Calculated properties

DFT (PBEsol) predicts that a (11-20) film of Ti2GaN (about 9 Å thick (on the ordered crystal's own axes), with Hf for the outermost Ti) has a mean distance to the nearest neighbour of 2.202 Å, a height between the outermost atoms of 7.651 Å and a distance from a replaced site to the nearest atom of the rest of the film of 2.014 Å.
DFT (r2SCAN) predicts that the (100) surface of MgLa2Co2 in C2/m (8.7 Å film) has a mean distance to the nearest neighbour of 2.555 Å, a distance between the film's outermost nuclei of 6.719 Å and a shortest distance between two atoms of 2.177 Å.
DFT (r2SCAN) predicts that the tetragonal titanium platinum silicide Ti2PtSi2(100) surface in P4/mbm (6.2 Å thin film) has a mean distance to the nearest neighbour of 2.464 Å, a distance between the film's outermost nuclei of 5.121 Å and a shortest distance between two atoms of 2.356 Å.
DFT (r2SCAN) gives the (010) surface of Zr2CoGe2 in C2/m (3.9 Å film) a mean distance to the nearest neighbour of 2.471 Å, a distance between the film's outermost nuclei of 2.893 Å and a shortest distance between two atoms of 2.347 Å.
DFT (r2SCAN) gives a (001)-oriented surface of orthorhombic LaPdSn2 intermetallic in Cmcm (9.3 Å thin film) a mean distance to the nearest neighbour of 2.828 Å, a distance between the film's outermost nuclei of 7.330 Å and a shortest distance between two atoms of 2.623 Å.
DFT (r2SCAN) predicts that a (110)-oriented surface of tetragonal HfTiCu intermetallic in P4/mmm (8.6 Å thin film) has a mean distance to the nearest neighbour of 2.614 Å, a distance between the film's outermost nuclei of 6.603 Å and a shortest distance between two atoms of 2.553 Å.
DFT (PBEsol) predicts that the trigonal zirconium titanium arsenide ZrTiAs2(11-20) surface in P-3m1 (9.2 Å thin film) has a mean distance to the nearest neighbour of 2.527 Å, a distance between the film's outermost nuclei of 8.019 Å and a shortest distance between two atoms of 2.412 Å.
DFT (PBEsol) predicts that the orthorhombic indium gallium arsenide In2GaAs3(110) surface in C222_1 (17.0 Å thin film) has a mean distance to the nearest neighbour of 2.558 Å, a distance between the film's outermost nuclei of 15.60 Å and a shortest distance between two atoms of 2.466 Å.
DFT (r2SCAN) predicts that the (001) surface of β-LiSn in I41/amd (4.3 Å film) has a mean distance to the nearest neighbour of 2.970 Å, a distance between the film's outermost nuclei of 2.302 Å and a shortest distance between two atoms of 2.897 Å.
DFT (PBEsol) predicts that a (010)-oriented surface of monoclinic Pd2Au3Sn2 intermetallic in C2/m (3.5 Å thin film) has a mean distance to the nearest neighbour of 2.657 Å, a distance between the film's outermost nuclei of 2.176 Å and a shortest distance between two atoms of 2.582 Å.
DFT (r2SCAN) predicts that the trigonal Y3Sb2Se(11-20) surface in P-3m1 (8.5 Å thin film) has a mean distance to the nearest neighbour of 2.924 Å, a distance between the film's outermost nuclei of 6.975 Å and a shortest distance between two atoms of 2.808 Å.
DFT (PBEsol) gives a (100)-cut slab of Fe3Ir8 intermetallic (slab thickness ca. 8 Å, Miller indices {510} in the underlying cubic lattice, Co substitution at the outermost Ir positions) a mean distance to the nearest neighbour of 2.519 Å, a height between the outermost atoms of 7.167 Å and a distance from a replaced site to the nearest atom of the rest of the film of 2.438 Å.